DFT results

| compound | space group | case | method | remark | result |
|---|---|---|---|---|---|
| ordered Hf₀.₅Zr₀.₅STe₀.₇₅Se₀.₂₅ | - | atomically thin sheet | HSEsol | doubtful: the k-points may have missed a band edge, or a crossing of bands | calculated band gap 0.2 eV |
| InGa₂As₃ (indium gallium arsenide) | Cmc2₁, no. 36 | (110) face, 12.0 Å thin film | PBEsol | - | surface energy 0.5 J/m2 |
| ScInAlN₃ (scandium indium aluminum nitride) | P3m1, no. 156 | neutral missing Sc atom, supercell of 24 atoms | B3LYP | doubtful | net spin moment of the cell 0.222 μB; largest spin moment on one atom 0.209 μB |
| GaAlPSb | P3m1 | (11-20) surface, 6.1 Å film | PBE+D3(BJ) | - | ionization energy 5.0 eV |